Pt7Al (Fm-3m) by vdW-DF-cx → electronic density of states near the Fermi level (within about 0.4 eV) 0.990 states/eV per atom